- 4H-CSi, Fe_Si defect, 4H polytype, charge -1, spin 5/2, on the hexagonal site of Si, about C3v symmetry, nucleus: C with 4 Si at 1.88 to 1.89 Å, 4.76 Å from the atom with the most spin, mean of 3 alike: PBEsol on HSE06 geometries isotropic ¹³C hyperfine coupling a 2.46 MHz, axial ¹³C hyperfine coupling b (A∥ = a + 2b) 0.51 MHz, net spin on the atom (in its Voronoi cell) 0.019 electrons